## a-InGaZnO4 (cooling rate 3 K/ps), Zn atom (bonded to 4 O; 3.84 Å from the defect) at an O vacancy (charge 0; the missing O was bonded to 3 Ga; nearest metals Ga at 1.7 Å, Ga at 1.9 Å, Ga at 2.4 Å, Ga at 2.8 Å and Zn at 3.3 Å)
DFT-r2SCAN results
remark: such values missed their lab check; a learned potential made the glass
⁶⁷Zn C_Q: -14.3 MHz
electric field gradient asymmetry parameter: 0.49

## amorphous InZnO_x (In/Zn = 5/1), Zn atom (bonded to 5 O at 1.93 to 2.41 Å), quenched structure 1, no defects
HSE06 on r2SCAN geometries results
remark: such values missed their lab check; a learned potential made the glass
⁶⁷Zn C_Q: 30.9 MHz

## non-crystalline In–Ga–Zn oxide with [In]:[Ga]:[Zn] = 1:1:2, Zn atom (bonded to 4 O; 2.58 Å from the defect) at interstitial H (charge -1; as a hydroxyl; nearest metals Zn at 2.3 Å, Zn at 2.5 Å, Zn at 2.6 Å, In at 2.9 Å and Zn at 2.9 Å)
DFT-r2SCAN results
remark: such values missed their lab check; a learned potential made the glass; it may ionize in a larger cell; metals trap two of the electrons, and in HSE06 such forms are almost never as stable as charge +1; includes a lasting rearrangement of the glass
⁶⁷Zn C_Q: -30.5 MHz
electric field gradient asymmetry parameter: 0.56

## amorphous InZnO_x (In/Zn = 1/5), Zn atom (with a share of the trapped electrons; neighbours O at 1.96 and 1.96 Å; nearest metal Zn at 2.47 Å; 1.36 Å from the defect) at an O vacancy (charge 0; the missing O was bonded to 4 Zn; nearest metals Zn at 1.4 Å, Zn at 1.7 Å, Zn at 2.1 Å, Zn at 2.5 Å and Zn at 3.6 Å)
DFT-r2SCAN results
remark: such values missed their lab check; a learned potential made the glass
⁶⁷Zn C_Q: 41.1 MHz
electric field gradient asymmetry parameter: 0.16

## amorphous GaZnO_x (Ga/Zn = 2/1), Zn atom (bonded to 4 O; 3.37 Å from the defect) at an O vacancy (charge +2; the missing O was bonded to 3 Ga; nearest metals Ga at 2.2 Å, Ga at 2.2 Å, Ga at 2.8 Å, Ga at 3.3 Å and Zn at 3.4 Å)
HSE06 on r2SCAN geometries results
remark: such values missed their lab check; a learned potential made the glass; includes a lasting rearrangement of the glass
⁶⁷Zn C_Q: -14.9 MHz

## amorphous GaZnO_x (Ga/Zn = 1/2), Zn atom (bonded to 4 O; 3.76 Å from the defect) at an O vacancy (charge 0; the missing O was bonded to 4 Zn; nearest metals Zn at 1.5 Å, Zn at 1.5 Å, Zn at 1.8 Å, Ga at 2.9 Å and Zn at 3.0 Å)
DFT-r2SCAN results
remark: such values missed their lab check; a learned potential made the glass
⁶⁷Zn C_Q: -9.0 MHz
electric field gradient asymmetry parameter: 0.54

## amorphous In-Ga-Zn oxide (In:Ga:Zn = 4:2:3), Zn atom (bonded to 3 O and 1 H; to 4 O without the defect; 2.13 Å from the defect) at an O vacancy holding one H (charge -1; as H on metal; the missing O was bonded to 1 In, 1 Ga and 1 Zn; nearest metals Zn at 1.8 Å, In at 1.8 Å, In at 2.8 Å, In at 2.9 Å and Ga at 3.1 Å)
DFT-r2SCAN results
remark: such values missed their lab check; a learned potential made the glass; metals trap two of the electrons, and in HSE06 such forms are almost never as stable as charge +1
⁶⁷Zn C_Q: -46.3 MHz
electric field gradient asymmetry parameter: 0.68

## non-crystalline In–Ga–Zn oxide with [In]:[Ga]:[Zn] = 5:1:6, Zn atom (neighbours O at 1.89, 1.95 and 2.05 Å; H at 1.67 Å; nearest metal In at 2.91 Å; 1.67 Å from the defect) at interstitial H (charge -1; as H on metal; nearest metals Zn at 1.7 Å, Zn at 1.8 Å, In at 2.6 Å, In at 2.9 Å and Ga at 3.0 Å)
HSE06 on r2SCAN geometries results
remark: such values missed their lab check; a learned potential made the glass; usually not the lowest form at this charge; the sign means little, as η is near 1
⁶⁷Zn C_Q: 19.6 MHz
electric field gradient asymmetry parameter: 0.97

## amorphous In-Ga-Zn oxide (In:Ga:Zn = 2:1:1), Zn atom (bonded to 4 O; 3.39 Å from the defect) at an O vacancy holding one H (charge +1; as H on metal; the missing O was bonded to 3 In and 1 Zn; nearest metals In at 1.9 Å, In at 2.5 Å, Zn at 2.6 Å, In at 2.7 Å and In at 3.3 Å)
LAK on r2SCAN geometries results
remark: such values missed their lab check; a learned potential made the glass; includes a lasting rearrangement of the glass
⁶⁷Zn C_Q: 10.1 MHz

## amorphous In-Ga-Zn oxide (In:Ga:Zn = 2:1:2), Zn atom (bonded to 4 O; 3.78 Å from the defect) at an O vacancy holding one H (charge +1; as H on metal; the missing O was bonded to 3 In and 1 Ga; nearest metals Ga at 1.8 Å, In at 2.4 Å, In at 2.5 Å, In at 2.5 Å and Ga at 3.6 Å)
HSE06 on r2SCAN geometries results
remark: such values missed their lab check; a learned potential made the glass
⁶⁷Zn C_Q: 9.0 MHz

## amorphous In-Ga-Zn oxide (In:Ga:Zn = 1:1:4), Zn atom (bonded to 4 O; 3.39 Å from the defect) at interstitial H (charge +1; as a hydroxyl; nearest metals Zn at 2.3 Å, Zn at 2.4 Å, Zn at 2.5 Å, Zn at 2.6 Å and In at 2.7 Å)
DFT-r2SCAN results
remark: such values missed their lab check; a learned potential made the glass
⁶⁷Zn C_Q: 19.4 MHz
electric field gradient asymmetry parameter: 0.45

## amorphous InZnO_x (In/Zn = 1/1), Zn atom (bonded to 4 O; 3.00 Å from the defect) at an O vacancy (charge +2; the missing O was bonded to 1 In and 3 Zn; nearest metals Zn at 2.3 Å, Zn at 2.3 Å, Zn at 2.5 Å, In at 2.5 Å and Zn at 3.0 Å)
HSE06 on r2SCAN geometries results
remark: such values missed their lab check; a learned potential made the glass
⁶⁷Zn C_Q: 20.9 MHz

## non-crystalline In–Ga–Zn oxide with [In]:[Ga]:[Zn] = 2:1:3, Zn atom (bonded to 4 O at 1.92 to 2.03 Å), quenched structure 2, no defects
HSE06 on r2SCAN geometries results
remark: such values missed their lab check; a learned potential made the glass
⁶⁷Zn C_Q: 14.5 MHz

## non-crystalline In–Ga–Zn oxide with [In]:[Ga]:[Zn] = 1:3:6, Zn atom (neighbours O at 1.95, 2.02, 2.13 and 2.32 Å; H at 1.62 Å; nearest metal Ga at 2.76 Å; 1.62 Å from the defect) at an O vacancy holding one H (charge -1; as H on metal; the missing O was bonded to 2 Ga and 1 Zn; nearest metals Ga at 1.8 Å, Zn at 2.0 Å, Ga at 2.4 Å, Zn at 2.5 Å and Zn at 3.1 Å)
LAK on r2SCAN geometries results
remark: such values missed their lab check; a learned potential made the glass; it may ionize in a larger cell; metals trap two of the electrons, and in HSE06 such forms are almost never as stable as charge +1; the sign means little, as η is near 1
⁶⁷Zn C_Q: 18.9 MHz
electric field gradient asymmetry parameter: 0.97

## non-crystalline In–Ga–Zn oxide with [In]:[Ga]:[Zn] = 5:1:3, Zn atom (bonded to 5 O; 3.11 Å from the defect) at interstitial H (charge +1; as a hydroxyl; nearest metals Zn at 2.3 Å, Zn at 2.6 Å, In at 2.6 Å, In at 2.6 Å and Ga at 2.8 Å)
DFT-r2SCAN results
remark: such values missed their lab check; a learned potential made the glass
⁶⁷Zn C_Q: 17.5 MHz
electric field gradient asymmetry parameter: 0.20

## amorphous InZnO_x (In/Zn = 1/2), Zn atom (neighbours O at 1.92, 1.97, 1.97 and 2.22 Å; nearest metal Zn at 2.59 Å; 3.13 Å from the defect) at interstitial H (charge +1; as a hydroxyl; nearest metals Zn at 2.5 Å, Zn at 2.5 Å, In at 2.7 Å, In at 2.9 Å and Zn at 3.1 Å)
LAK on r2SCAN geometries results
remark: such values missed their lab check; a learned potential made the glass; includes a lasting rearrangement of the glass
⁶⁷Zn C_Q: 26.3 MHz
electric field gradient asymmetry parameter: 0.76